{"compound": "Cl substituting for Cu at the Σ5 (310)[001] symmetric tilt grain boundary in θ-CuAl2", "system": "1 solute atom per 0.91 nm²", "method": "DFT (r2SCAN)", "remark": "not checked against measurements; the solute relaxes over 1 Å off that site", "segregation energy from its most stable form, off the lattice sites beside an empty Cu site, in bulk CuAl2 (negative if bound) (most stable site) [eV]": -0.62}
{"compound": "S substituting for Cu at the coincidence interface of Al-terminated θ-CuAl2(001) with two sheets of graphene", "system": "one solute atom per 1.08 nm², matched at 3:20 surface cells, rotated by 15°, graphene strained by 3.5% and -0.4%", "method": "RPBE+D4", "remark": "not checked against measurements; an idealized interface, with no sites tried inside the graphene; its dispersion energy is unsure; its electronic state is unsure; the solute relaxes over 1 Å off that site", "segregation energy from its most stable form, off the lattice sites beside an empty Cu site, in bulk CuAl2 (negative if bound) (most stable site) [eV]": -2.12}